Computed values

SiP, nanosheet; LDA; ionization potential 5.92 eV
orthorhombic NbMoSe4 (Pmma, no. 51), nanosheet, 1-layer; PBE+D3(BJ); mean distance to the closest neighbouring atom 2.554 Å; out-of-plane distance between the outermost atoms 3.384 Å; length of lattice vector a 3.364 Å; lattice parameter b 5.830 Å
cubic CoSe2 (Pa-3), (001) surface, 11.7 Å film; GGA-PBE (remark: doubtful); DOS within ~0.2 eV of EF 0.497 states/eV per atom; spin polarization around the Fermi energy -22.63 %; max. atomic spin moment ms 0.587 μ_B
(11-20) hexagonal NiAg surface (P-6m2, no. 187), 5.4 Å thick layer; r²SCAN; spin polarization around the Fermi energy -55.11 %
(11-20) hexagonal Na3I2Br surface (P-6m2, no. 187), 4.3 Å thick layer; GGA-PBEsol; mean distance to the closest neighbouring atom 2.924 Å; film thickness (nucleus to nucleus) 2.723 Å; min. internuclear distance 2.815 Å
(11-20) trigonal ordered Sn0.25Si0.25Ge0.5 surface (P3m1, no. 156), 6.2 Å layer with hydrogen surface passivation; WC; CBM depth below vacuum 3.02 eV
(11-20) rhombohedral ordered Hg0.4Zn0.6S surface (R3m, no. 160), 5.9 Å thick layer; r²SCAN; surface formation energy 0.36 J/m²
monoclinic PdAuSn8 (C2, no. 5), bismuth dopant on a tin site (BiSn) (site 1 of 2), substituted fraction x = 1/24; GGA-PBEsol; energy of substitution 0.23 eV
trigonal MnTe (P-3m1, no. 164), neutral tellurium self-interstitial (Te_i), 36-atom supercell, Mn-rich conditions; LDA (remark: doubtful: it includes the strain energy of another functional's geometry); ΔEf 3.69 eV
trigonal WMoSe3Te (P3m1, no. 156), neutral antisite molybdenum on the tungsten sublattice (MoW), 24 atoms/cell; HSE06@PBE; calculated max. energy gap near EF 1.098 eV; calculated energy of the lowest unoccupied state relative to the highest occupied state 1.098 eV
(001) orthorhombic Cu2Al3 surface (Immm, no. 71), 13.9 Å thick layer; LDA (remark: doubtful: it includes the strain energy of another functional's geometry); surface formation energy 1.06 J/m²
(110) orthorhombic TiCoCu2 surface (Pmmm, no. 47), 6.5 Å thick layer; revPBE (remark: doubtful); magnetization M 0.07 μ_B/atom
(110) cubic PbLi2Sn surface (Fm-3m, no. 225), 9.9 Å thick layer; GGA-PBEsol; work function 3.50 eV
rhombohedral BiAlO3, lead dopant on a bismuth site (PbBi), substituted fraction x = 1/8; GGA-PBEsol; total spin magnetic moment of the cell 0.923 μ_B; max. atomic spin moment ms 0.184 μ_B
monoclinic SrZn2N2 (P2/m, no. 10); GGA-PBEsol; min. internuclear distance 1.894 Å
monoclinic Pt2NiTe3 (C2/m, no. 12); GGA-PBEsol (remark: doubtful); ΔEf -0.21 eV/atom
triclinic Mg4SnSiGe2O12 (P1, no. 1); HSE06@PBE; calculated bandgap energy 2.37 eV
Sb2Se3 (Pnma), sheet, 2 layers; HSE06@PBE; calculated bandgap energy 1.20 eV [experiment: bulk Sb2Se3 (orthorhombic, Pnma): band gap 1.2 eV (0 K, approximate)]
monoclinic HfSn2S2Se4 (Cm, no. 8); AM05 (remark: doubtful: the gap is so narrow that the bands may be inverted); electron effective mass 1.11 mₑ
rhombohedral CsRbO6Cl2 (R3m, no. 160), iodine dopant on a chlorine site (ICl) (site 2 of 2), substituted fraction x = 1/6; GGA-PBEsol (remark: doubtful: it includes the strain energy of another functional's geometry); energy of substitution -0.16 eV
monoclinic BaPb3S4O12 (Pm, no. 6); GGA-PBEsol; crystallographic density Dx 5.990 g/cc; mean distance to the closest neighbouring atom 1.745 Å; length of lattice vector a 6.843 Å; lattice parameter b 5.481 Å; unit-cell parameter c 7.977 Å; β angle of the conventional unit cell 90.68 degrees
(11-20) rhombohedral Be3CdS3Se surface (R3m, no. 160), 3.6 Å thick layer; HSE03; calculated smallest direct gap 4.077 eV
monoclinic ordered Sn0.5Si0.5O2 (P2, no. 3), neutral tin vacancy defect (VSn) (site 1 of 2), 36 atoms/cell; GGA-PBEsol; total spin magnetic moment of the cell 1.996 μ_B; max. atomic spin moment ms 0.260 μ_B
PbSnS2 (Amm2); HSE06@PBE; calculated bandgap energy 1.01 eV [experiment: PbSnS2 (Pnma): optical gap 1.05 eV]